Calculated properties

Within a mean-field microkinetic model on r2SCAN+rVV10//rev-vdW-DF2 (worse than guessing on published processes), thermal ALD, film: CoSi2, starting surface: CoSi2(110), mixed Co/Si termination, pulse sequence: CoH(PF3)4, SiH2Cl2 (doses: 10 Pa for 2 s then 100 Pa for 10 s, with 5 s purges) (remark: this model missed its lab check; growth from the precursor alone may be false; some by-products' volatility is assumed; saturation is unsure, as dense layers rebuild the surface; no growth of CoSi2; that may be false, as this functional puts deposition too far uphill) is found to have a net Co loading per cycle at T = 100 °C of 0.00 atoms/nm², a net Si loading per cycle at T = 100 °C of 0.00 atoms/nm², a net Co loading per cycle at T = 200 °C of 0.00 atoms/nm², a net Si loading per cycle at T = 200 °C of 0.00 atoms/nm², a net Co loading per cycle at T = 300 °C of 0.00 atoms/nm² and a net Si loading per cycle at T = 300 °C of 0.00 atoms/nm².

thermal ALD of Co on Co(0001) using CoCl2 and Al(CH3)3 (doses: 10 Pa for 2 s then 100 Pa for 10 s, with 5 s purges) was studied in a mean-field microkinetic model on optB88-vdW//rev-vdW-DF2 (worse than guessing on published processes) (remark: this model missed its lab check; growth may be false or begin too cold, as the functionals may put it too far downhill; saturation is unsure, as dense layers rebuild the surface; no growth of Co, with solid C favoured), where its net Co loading per cycle at T = 300 °C equals 0.00 atoms/nm² and its net Co loading per cycle at T = 400 °C equals 0.041 atoms/nm².